LAK on r2SCAN geometries predicts that a Zn atom (bonded to 4 O at 1.97 to 2.10 Å) in amorphous Ga-Zn oxide (Ga:Zn = 1:2) (defect-free, quenched sample 7) (remark: such values missed their lab check; a learned potential made the glass) has a quadrupole coupling C_Q of ⁶⁷Zn of 45.7 MHz. DFT (r2SCAN) predicts that an O atom (bonded to 2 Ga and 1 Zn; 3.01 Å from the defect) at interstitial H (charge -1; as a hydroxyl; nearest metals Zn at 2.2 Å, Ga at 2.2 Å, In at 2.7 Å, Zn at 2.8 Å and Ga at 3.1 Å) in amorphous mixed oxide of indium, gallium and zinc in the atomic proportions 1:2:1 (remark: such values missed their lab check; a learned potential made the glass; metals trap two of the electrons, and in HSE06 such forms are almost never as stable as charge +1) has a quadrupole coupling C_Q of ¹⁷O of 3.15 MHz and a field-gradient asymmetry η of 0.34. hybrid DFT (HSE06) predicts that a V_N–H complex near the SiO2/polar GaN interface (1.3 Å into the GaN from interface 1, the Ga face, (0001), of GaN against SiO2) (remark: one site in one model; one charge is only metastable; the passivant doesn't stay bonded at the defect; includes a wider rearrangement of the stack; this method missed its lab check) has a transition level above valence band of GaN (-1/-2) of 3.33 eV. a mean-field microkinetic model on optB88-vdW//rev-vdW-DF2 (worse than guessing on published processes) predicts that thermal ALD of W on W(110) from W(C6H6)2, then O3, then H2 (doses: 10 Pa for 2 s then 100 Pa for 10 s then 100 Pa for 10 s, with 5 s purges) (remark: this model missed its lab check; the model has no sink for the precursor's carbon, so any that stays limits growth; no sign that the precursor is stable; saturation is unsure, as dense layers rebuild the surface) has a highest temperature of the ALD window (scanned from 50 to 400 °C) of 400 °C. binary-encounter-Bethe (BEB) theory on G0W0 levels//ωB97X-D3(BJ) gives gaseous Ta(SH)3 (name: tris(sulfanyl)tantalum) (remark: not checked against measurements; a ground state's spin is unsure) an electron-impact ionization rate coefficient (Maxwellian electrons, kT = 2 eV) of 1.2e-15 m³/s, an electron-impact ionization rate coefficient (Maxwellian electrons, kT = 3 eV) of 7.2e-15 m³/s, an electron-impact ionization rate coefficient (Maxwellian electrons, kT = 5 eV) of 3.7e-14 m³/s and an electron-impact ionization rate coefficient (Maxwellian electrons, kT = 10 eV) of 1.6e-13 m³/s. DFT (r2SCAN) predicts that the V_Mo–N complex in cubic Mo3Si (Pm-3n) (N next to 1 Si and 3 Mo) (remark: rough, from a coarse k-mesh) has a relaxation volume of -3.2 Å³. binary-encounter-Bethe (BEB) theory on G0W0 levels//ωB97X-D3(BJ) predicts that gaseous SnH3(NMe2) (name: (dimethylamido)trihydridotin) (remark: not checked against measurements) has an electron energy at the peak of the ionization cross section of 67 eV. r2SCAN molecular dynamics gives the recoil ejection of Si from the surface of amorphous SiO2 with 1.4 free OH per nm² (kick along the outward normal to the Si atom, which has 4 Si-O bonds to the surface and lies 1.27 Å below the highest atom, 1.45 nm² cell at 0 K, one trajectory after a recoil of 23.43 eV) (remark: a learned potential made the glass) a greatest force pulling the Si back of 8.36 eV/Å, a rise of the Si at the greatest force of 0.63 Å, an angle of its flight from the normal (as the Si comes clear) of 35 degrees, a kinetic energy of its lateral motion (as the Si comes clear) of 0.52 eV, a kinetic energy of the slab (as the Si comes clear) of 2.48 eV and a largest displacement in the slab (as the Si comes clear) of 2.10 Å. DFT (r2SCAN) gives antimony on the arsenic sublattice at the Ga-core 90° Shockley partial dislocation in cubic GaAs (F-43m) (Burgers vector 1/6⟨112⟩, line along ⟨110⟩, glide plane (111), core structure: glide set, with the double-period reconstruction, one defect per 16.0 Å of line) (remark: not checked against measurements) a transition level above the bulk valence band (+2/0, at the core) of 0.26 eV. optB88-vdW//rev-vdW-DF2 predicts that the dissociation of adsorbed Si2H6 into adsorbed SiH3SiH2 and H on the Si-terminated C54-TiSi2(111) surface precovered with 10.3 CH3/nm² (1.36 nm² cell) (remark: the same calculation in rev-vdW-DF2 missed its lab check on clean surfaces' barriers; the surface itself rearranges; the layer rearranges into a lower form than its reference; an adsorbed state may be short-lived; the layer has a lower arrangement that the search missed; counts from the reactant's rearranged layer; may include a further rebuilding of the surface; the barrier may be too low, as DFT didn't follow the whole path) has an activation barrier from the adsorbed reactant of 2.28 eV. DFT (r2SCAN) gives ferroelectric orthorhombic ZrO2 (space group Pca21) with 1.56% of the anion sites occupied by N and 1.56% by H (stress-free, Zr32O62NH cell, lowest unconstrained path found for polarization reversal in 32 formula units) (remark: not checked against measurements; its saddle is one of uniform reversal) a switching barrier of 37.3 meV per formula unit. DFT (r2SCAN) predicts that an O atom (bonded to 1 In, 1 Ga and 2 Zn; 3.80 Å from the defect) at interstitial H (charge -1; as a hydroxyl; nearest metals Zn at 2.3 Å, In at 2.4 Å, In at 2.5 Å, In at 3.0 Å and In at 3.2 Å) in amorphous mixed oxide of indium, gallium and zinc in the atomic proportions 3:1:1 (remark: not checked against measurements; a learned potential made the glass; it may ionize in a larger cell; metals trap two of the electrons, and in HSE06 such forms are almost never as stable as charge +1; without the cell's charged background, about 0.2 eV higher per unit of positive charge; with the core hole its sign may differ) has an initial-state O 1s binding-energy shift (relative to its element's mean in the defect-free film) of 0.15 eV and an initial-state O 1s binding-energy shift (relative to the same atom without the defect) of 0.31 eV.